CH3C(CH2)CH3–H bond-breaking step CH3CH(CH2)CH3* → CH3C(CH2)CH3* + H* on Al-terminated D023-ZrAl3(110) by optB88-vdW//rev-vdW-DF2 (remark: the same calculation in rev-vdW-DF2 missed its lab check) => activation barrier from the adsorbed reactant 0.98 eV
gaseous TiMeF, name: fluoro(methyl)titanium by binary-encounter-Bethe (BEB) theory on G0W0 levels//ωB97X-D3(BJ) (remark: not checked against measurements) => total electron-impact ionization cross section at 50 eV 8.32 Å², total electron-impact ionization cross section at 70 eV 8.88 Å², total electron-impact ionization cross section at 100 eV 8.81 Å², total electron-impact ionization cross section at 200 eV 7.28 Å², total electron-impact ionization cross section at 500 eV 4.45 Å², total electron-impact ionization cross section at 1000 eV 2.75 Å²
Al2Pt (Fm-3m), substitutional Zr on the Al site (ZrAl) by r2SCAN meta-GGA => Bader charge of Zr 1.70 e, magnetic moment of Zr 0 μB, relaxation volume 9.7 Å³, shortest Zr-Pt distance 2.63 Å, shortest Zr-Al distance 3.04 Å
amorphous form of InGaZnO4, O atom (bonded to 2 In and 1 Ga; 3.26 Å from the defect) at an O vacancy holding one H (charge -1; as H on metal; the missing O was bonded to 1 In, 1 Ga and 1 Zn; nearest metals Ga at 1.7 Å, Zn at 1.7 Å, In at 2.4 Å, Ga at 2.6 Å and In at 2.9 Å) by r2SCAN meta-GGA (remark: such values missed their lab check; a learned potential made the glass; it may ionize in a larger cell; metals trap two of the electrons, and in HSE06 such forms are almost never as stable as charge +1) => quadrupole coupling C_Q of ¹⁷O 5.43 MHz, field-gradient asymmetry η 0.50